First-principles data

Q: What does vdW-DF-cx give for tetragonal KNa2VO4 (space group I-42m, No. 121)?
A: The electron effective mass m* is 2.13 m₀.

Q: What does MS0 give for a neutral missing tellurium atom (v_Te) (next to 6 Y) in trigonal CaY2Te3 (space group P-3m1, No. 164) (24-atom cell)?
A: The average DOS within approximately ±0.4 eV of the Fermi level is 0.481 states/eV per atom.

Task: estimate the HSEsol result for Ge substituting for P (8-fold site) in Sr3Cd2P4 (space group C2/m) (1 in 16).
Answer: calculated E_gap (HOMO-LUMO) 0.000 eV

Task: estimate the GAM result for a neutral Ta-on-W antisite in TaWS4 (space group R3m) (24-atom cell).
Answer: average DOS within approximately ±0.4 eV of the Fermi level 0.445 states/eV per atom

Q: What does v2-sregTM give for a slab model of the (110) surface of Sr2MgAu (about 8 Å thick (on the ordered crystal's own axes), with Pt for the outermost Au) (remark: doubtful)?
A: The average DOS within approximately ±0.2 eV of the Fermi level is 0.726 states/eV per atom.

Task: estimate the r²SCAN+rVV10 result for cadmium-site manganese (Mn_Cd) (site 3 of 4) in rhombohedral Cd4Hg3Te7 (space group R3m, No. 160) (1 in 12) (remark: doubtful: it includes the strain energy of another functional's geometry).
Answer: substitution energy E_sub -0.08 eV

Task: estimate the GGA-PBEsol result for the (11-20) surface of SrMgPd2 (space group R-3m) (9.0 Å film).
Answer: calculated electronic band gap 0.00 eV

Q: What does GGA-PBEsol give for cubic CaAlF6(001) (space group Fm-3m, No. 225) (12.1 Å film)?
A: The electron work function is 9.30 eV.

Task: estimate the r²SCAN+SOC result for carbon-site boron (B_C) (next to 3 Mo and 3 Zr) in rhombohedral Zr2TiMoC4 (space group R3m, No. 160) (1 in 16).
Answer: substitution energy E_sub 0.15 eV

Q: What does MS-B86bl give for rhombohedral Ca3PtZn8 (space group R-3m, No. 166)?
A: The average DOS within approximately ±0.4 eV of the Fermi level is 0.406 states/eV per atom.

Task: estimate the r²SCAN result for tetragonal Mn2Co4Ga2C(101) (space group I4/mmm, No. 139) (4.2 Å film) (remark: doubtful).
Answer: surface formation energy 1.93 J m-2

Q: What does HSE12 give for the (100) surface of GeO2 (space group Pnma) (4.8 Å film)?
A: The IP is 8.85 eV.

Task: estimate the r²SCAN result for gallium-site thallium (Tl_Ga) in tetragonal La2Au4GaGe3 (space group P-4m2, No. 115) (1 in 4).
Answer: substitution energy E_sub 1.01 eV

Task: estimate the PBEsol+D3 result for tetragonal Cs2SnCl2I2(100) (space group I4/mmm, No. 139) (8.3 Å film).
Answer: electron affinity (EA) 2.82 eV

Task: estimate the HSE result for tetragonal LaY2In(100) (space group I-4m2, No. 119) (9.5 Å film).
Answer: average DOS within approximately ±0.2 eV of the Fermi level 1.064 states/eV per atom

Q: What does r²SCAN+SOC give for tetragonal La4Ag3Sn(100) (space group I4/mmm, No. 139) (10.8 Å film)?
A: The average DOS within approximately ±0.2 eV of the Fermi level is 1.015 states/eV per atom.